CaMg₂Pt₂ (I4/mmm), on the lattice of CaMg2Au2 | r2SCAN meta-GGA | room-temperature resistivity 8.9 μΩ-cm
half-Heusler PdSbSc, +1.5% biaxial strain in the (001) plane, other dimensions held | r2SCAN meta-GGA | average nearest-neighbor distance ⟨dNN⟩ 2.776 Å | minimum first-shell distance around Sc 2.776 Å | largest Sc–ligand distance in the first coordination shell 2.776 Å
AgIn₂Zn (Amm2) | GGA-PBEsol | ΔEf 0.01 eV atom⁻¹
AlS₂Tl (I-4m2) | r2SCAN meta-GGA | ρ 5.303 g/cc | average nearest-neighbor distance ⟨dNN⟩ 2.540 Å | a-axis length 3.662 Å | c-axis length 13.80 Å | ⟨dNN⟩ (Tl site, 16-fold coordination) 3.558 Å
MoRh₃Ru₃W (Amm2) | GGA-PBEsol | Debye temperature ΘD from the average sound velocity 514.6 K
Br₆LiRbTe (P312) | WC | volume per atom 36.3 Å³/atom
Al₂AsInP₂ (P3m1), +1.5% biaxial strain in the (10-10) plane | GGA-PBEsol | E(ε) − E(0) 4.464 meV atom⁻¹ | half-trace of the in-plane stress tensor (compression negative) 2.079 GPa
CoNi₃Si₈ (Pm-3m), -0.75% uniaxial strain along [110] | HSE06 hybrid DFT | theoretical band-gap energy 0.00 eV
Ga₅InN₆ (P3m1) | HSE06 hybrid DFT | theoretical band-gap energy 1.85 eV
K₂P₂PbSn (P3m1) | GGA-PBEsol (remark: doubtful) | ε∞ (isotropic average) 9.878 | isotropically averaged refractive index n(λ → ∞) 3.143
Y2Ga2AlN5 (R3m) | GGA-PBEsol | volume per atom 13.7 Å³/atom
Br₂I₄MoRb₂ (I4/mmm) | GGA-PBEsol | volume per atom 36.4 Å³/atom
Al₅Ti₂W (Pmm2) | HSE06 hybrid DFT | mean density of states in a window of roughly ±0.2 eV centred on EF 0.334 states/eV per atom | Voigt–Reuss–Hill shear modulus 77.29 GPa | aggregate Young's modulus Y (VRH) 194.6 GPa | Poisson's ratio (Voigt–Reuss–Hill average) 0.259 | polycrystalline P-wave velocity 6.543 km s⁻¹ | isotropic aggregate VS 3.733 km s⁻¹
Co₄Ge₃SiV₄ (P-43m) | r2SCAN meta-GGA | volume per atom 13.5 Å³/atom
CPSb₂Zr₄ (P-3m1) | HSE06 hybrid DFT (remark: without LO-TO splitting) | highest phonon wavenumber at q = 0 (without LO–TO splitting) 462 cm-1
KLiSe (P-6m2) | BLYP | me* 0.30 m0
ZrO2 (Pca21) | rigid-ion Morse (force field) | relative total energy (P21/c phase taken as zero) -5.28 meV atom⁻¹
Sc2CrN3 (I4/mmm), on the lattice of Sc2TiN3 | SevenNet-l3i5 (machine-learned potential) | frequency of the lowest Γ-point optical mode (negative values denote imaginary frequencies) -150.9 cm-1
LaScPt2Ge2 (P-3m1) | rev-vdW-DF2 | mean density of states in a window of roughly ±0.2 eV centred on EF 0.386 states/eV per atom
AgAu₂Zn (P4/mmm), at 16 GPa | WC | mean density of states in a window of roughly ±0.2 eV centred on EF 0.255 states/eV per atom | average band velocity magnitude at EF 12.22 10⁵ m/s
AsCl₆K₂Tl (R3) | DFT-LDA | me* 0.59 m0
NS (P2₁/c), at 1.5 GPa | PBEsol+D4 (remark: doubtful: a label or description may not fit the structure that was computed) | frequency of the lowest Γ-point optical mode (negative values denote imaginary frequencies) 104.2 cm-1
Rh3IrAl4 (P4/mmm) | r2SCAN meta-GGA | mean density of states in a window of roughly ±0.2 eV centred on EF 0.267 states/eV per atom
SrHOI (P63mc) | HSE06 hybrid DFT | theoretical minimum direct band gap 4.636 eV